DFT results

Within r2SCAN+rVV10, ε-GaSe(0001)/trigonal La2O3(0001) is found to have a work of interfacial separation of 0.422 J m⁻², a minimum interfacial distance of 3.38 angstrom and an interface dipole potential of -0.151 eV.

Ba on SiGe(110) was studied in r²SCAN, where its interfacial energy σ equals -0.500 J m⁻².

Within r2SCAN+rVV10 with HSE06 band edges, R-3m CdCl2(0001) on P-3m1 AgScSe2(10-10) is found to have a band offset VBM(CdCl2) − VBM(AgScSe2) of -3.10 eV and a band offset CBM(CdCl2) − CBM(AgScSe2) of 0.412 eV.

Within r2SCAN+rVV10, δ-NbN(100)/PdGa(100) is found to have a work of interfacial separation of 1.56 J m⁻², a minimum interfacial distance of 2.66 angstrom and a junction contact potential of -1.62 eV.

YAlO3(100)/ferroelectric orthorhombic HfO2(110) was studied in r2SCAN+rVV10, where its work of interfacial separation equals 2.41 J m⁻², its minimum interfacial distance equals 2.06 angstrom and its interface dipole potential equals 0.283 eV.

Within r2SCAN+rVV10, CoSi2(110)/tetragonal ZrO2(100), fit 2 (remark: this method failed a lab check: work of separation) is found to have a work of interfacial separation of 1.55 J m⁻².

Au(111)/CdF2(111) was studied in r2SCAN+rVV10 (remark: this method failed a lab check: work of separation), where its work of interfacial separation equals 0.633 J m⁻².

Within r2SCAN+rVV10 with HSE06 band edges, Fm-3m Pd(111) on P42/mnm MgSb2O6(001) (remark: this method failed a lab check: a barrier's change between two metals on one substrate) is found to have a φBn of 1.11 eV and a φBp of 2.16 eV.